NaCl-type LuN(001) slab, 9.5-Å-thick slab by LDA (remark: doubtful: it includes the strain energy of another functional's geometry) -> surface energy γ 1.47 J/m^2
Pd₄Co₂Si₃(010) slab (space group Amm2, orthorhombic), 15.5-Å-thick slab by SevenNet-0 (machine-learned potential) -> surface energy γ 1.65 J/m^2
B₃NP₂(100) slab (space group Imm2, orthorhombic), 6.0-Å-thick slab by r²SCAN -> surface energy γ 1.24 J/m^2
merenskyite (PdTe₂), (101̄0) surface, 17.7-Å-thick slab by RPBE (remark: doubtful: it includes the strain energy of another functional's geometry) -> surface energy γ 0.17 J/m^2